Calculated properties

SnPtSe4 (C2/m) / r2SCAN+rVV10 / lattice constant a: 11.83 Å / lattice constant b: 3.780 Å / lattice constant c: 6.517 Å / density: 7.308 g/cm³ / mean distance to the nearest neighbour: 2.552 Å / β of the conventional cell: 100.8 °